According to rev-vdW-DF2, TaCl5(ads) on clean Ir(111) (undissociated, 0.98 molecules/nm²) has a shortest bond from adsorbate Ta to surface Ir of 2.53 Å.